DFT results

ωB97M-V/SMD//B3LYP-D4 gives H3O⁺-promoted acid hydrolysis of the B–O bond of the BF2–OSi(OH)3 cluster in water (model of borosilicate glass) (plus 3 explicit H2O, etchant conc. 1 M, proceeding associatively on a path other than the lowest found) (remark: this method missed its lab check; probably too high, as the hydronium must stay beside the bond) a Gibbs free energy barrier at 25 °C (largest rise from the reactants or any preceding minimum) of 49.3 kJ/mol.
LAK on r²SCAN geometries gives an In atom (bonded to 5 O; to 6 O without the defect; 3.79 Å from the defect) at an O vacancy (charge 0; the missing O was bonded to 2 In and 1 Ga; nearest metals In at 2.0 Å, In at 2.4 Å, Ga at 2.6 Å, Zn at 3.1 Å and In at 3.8 Å) in a-In–Ga–Zn–O with cation ratio In:Ga:Zn = 1:1:2 (remark: such values missed their lab check, which had only other elements; a learned potential made the glass) a ¹¹⁵In C_Q of -136 MHz.
a collision-limit estimate on ωB97M-V//PBE0-D3(BJ) gives the gas-phase reaction NbOBr3 → NbOBr2 + Br (remark: not checked against measurements) a log10 k∞ (s⁻¹), upper bound, 200 °C of -21.1, a log10 k∞ (s⁻¹), upper bound, 300 °C of -14.4 and a log10 k∞ (s⁻¹), upper bound, 400 °C of -9.7.
PBE0-D3(BJ)/SMD//B3LYP-D4 with no outer waters predicts that the aqueous conversion of [In(C7H5O3)(OH)(H2O)4]⁺ (octahedral, singlet, ligand bound by 1 carboxyl O, protonated at phenolic O) to [In(C7H5O3)(OH)(H2O)3]⁺ (octahedral, singlet, ligand bound by 2 carboxyl O, protonated at phenolic O) (balanced by liquid water; ligand, in any protonation state: salicylate) (remark: not checked against measurements) has a ΔG°(25 °C) of 2.9 kJ/mol.